First-principles data

## tetragonal KCeTiO4 (space group P4/nmm)
r2SCAN+U results
ab-plane effective electron mass: 0.66 m0

## V3Mo4 (space group R-3)
r²SCAN results
n(V 3d) per atom summed over filled states: 3.9
occupied V 3d band centre relative to EF: -1.65 eV
n(Mo 4d) per atom summed over filled states: 5.3
occupied Mo 4d band centre relative to EF: -2.31 eV